DFT results

Within r2SCAN, Y2NiSi3 (space group C2221) is found to have a volume of 18.4 Å³/atom.